Simulation summary

Formula & Space group & System & Functional & Remark & Result \\
\hline
PbRe2O6 & R-3m & -2.4% uniaxial strain along [0001] & r2SCAN & - & DOS within ~0.4 eV of E$_{F}$ 0.382 states/eV per atom \\
monoclinic RuRhAl$_{2}$ & P2/m & P2/m atomic arrangement & r2SCAN & - & DOS within ~0.4 eV of E$_{F}$ 0.324 states/eV per atom; configurational energy (Pm ordering taken as zero) 3.666 meV per atom \\
trigonal Cr$_{2}$MnSb$_{3}$ & P$\bar{3}$m1 & - & r2SCAN & - & DOS within ~0.4 eV of E$_{F}$ 0.439 states/eV per atom; spin polarization P close to the Fermi level 25.26 %; largest on-site spin moment 3.483 Bohr magnetons \\
klockmannite CuSe & P63/mmc & +1% biaxial strain in the (0001) plane & PBEsol & - & DOS within ~0.4 eV of E$_{F}$ 0.349 states/eV per atom; strain-induced change in total energy 2.342 meV per atom; average in-plane stress (tensile positive) 1.993 GPa \\
monoclinic TaWN$_{2}$ & Cm & ε$_{biax}$ = +1.6% in the (001) plane & PBEsol & - & DOS within ~0.4 eV of E$_{F}$ 0.430 states/eV per atom; strain-induced change in total energy 8.989 meV per atom; average in-plane stress (tensile positive) 7.705 GPa \\
tetragonal Sr$_{3}$Hf$_{2}$RuO$_{9}$ & P4/mmm & at the lattice parameters of Sr$_{3}$Ti$_{2}$RuO$_{9}$ & LDA & - & DOS within ~0.4 eV of E$_{F}$ 0.250 states/eV per atom; largest on-site spin moment 0.000 Bohr magnetons \\
trigonal Mn$_{3}$Co$_{6}$Ga$_{2}$Sn & P$\bar{3}$m1 & - & PBE & doubtful & DOS within ~0.4 eV of E$_{F}$ 0.726 states/eV per atom; largest on-site spin moment 2.898 Bohr magnetons \\
hexagonal KW$_{3}$O$_{9}$ & P6mm & - & LDA & - & DOS within ~0.4 eV of E$_{F}$ 0.130 states/eV per atom \\
KYAg10 & P6/mmm & -0.8% uniaxial strain along [1-100] & PBEsol & - & DOS within ~0.4 eV of E$_{F}$ 0.412 states/eV per atom; strain-induced change in total energy 0.290 meV per atom; axial stress under uniaxial loading (tensile positive) -0.570 GPa \\
Ni8GeSi3 & Imm2 & at 8 GPa & PBE & - & DOS within ~0.4 eV of E$_{F}$ 0.489 states/eV per atom \\
trigonal Ge$_{6}$Si$_{5}$C & P3m1 & pressure: 10 GPa & PBEsol & - & DOS within ~0.4 eV of E$_{F}$ 0.110 states/eV per atom \\
orthorhombic Ti$_{2}$TaVSi$_{8}$ & C222 & - & LAK & - & DOS within ~0.4 eV of E$_{F}$ 0.287 states/eV per atom \\
orthorhombic NbMo$_{3}$S$_{8}$ & Imm2 & ε$_{biax}$ = +0.5% in the (001) plane & PBE+D3(BJ) & doubtful & DOS within ~0.4 eV of E$_{F}$ 0.241 states/eV per atom \\
trigonal Ge$_{11}$C & P3m1 & (0001) plane strained biaxially by +1.6%, remaining dimensions unchanged & PBEsol & - & DOS within ~0.4 eV of E$_{F}$ 0.100 states/eV per atom; strain-induced change in total energy 5.808 meV per atom; average in-plane stress (tensile positive) 2.748 GPa \\
hexagonal SbVSe$_{4}$ & P6$_{3}$/mmc & ε$_{biax}$ = -3.6% in the (0001) plane & LDA & - & DOS within ~0.4 eV of E$_{F}$ 0.621 states/eV per atom; spin polarization P close to the Fermi level 11.72 %; largest on-site spin moment 0.660 Bohr magnetons \\
trigonal HfTi$_{4}$Se$_{10}$ & P$\bar{3}$m1 & - & r2SCAN+rVV10 & - & DOS within ~0.4 eV of E$_{F}$ 0.226 states/eV per atom \\
orthorhombic NbW$_{2}$MoS$_{8}$ & Pmm2 & ε$_{biax}$ = -2% in the (010) plane & PBE+D3(BJ) & doubtful & DOS within ~0.4 eV of E$_{F}$ 0.238 states/eV per atom \\
hexagonal V$_{2}$WMoTe$_{8}$ & P$\bar{6}$m2 & - & rev-vdW-DF2 & - & DOS within ~0.4 eV of E$_{F}$ 0.368 states/eV per atom; spin polarization P close to the Fermi level -17.84 %; largest on-site spin moment 0.850 Bohr magnetons \\
CoPdNi2Si8 & Cm & at 6 GPa & r2SCAN & - & DOS within ~0.4 eV of E$_{F}$ 0.167 states/eV per atom \\
orthorhombic Co$_{3}$NiSi$_{8}$ & Pmmm & (001) plane strained biaxially by +3%, remaining dimensions unchanged & LDA & doubtful: the average over energy may be far from the value at the Fermi level itself, and can even change the other way & DOS within ~0.4 eV of E$_{F}$ 0.303 states/eV per atom \\
In3Ga3N4As2 & P3m1 & - & PBEsol & - & DOS within ~0.4 eV of E$_{F}$ 0.080 states/eV per atom \\
monoclinic HfZr$_{2}$Ti$_{3}$N$_{6}$ & C2/m & - & PBEsol & - & DOS within ~0.4 eV of E$_{F}$ 0.414 states/eV per atom \\
orthorhombic PdNiSi$_{2}$ & Pmm2 & uniaxial [001] strain of -1.5% & r2SCAN & - & DOS within ~0.4 eV of E$_{F}$ 0.255 states/eV per atom \\
trigonal HfTi$_{4}$NbC$_{6}$ & P3m1 & - & r2SCAN & - & DOS within ~0.4 eV of E$_{F}$ 0.195 states/eV per atom \\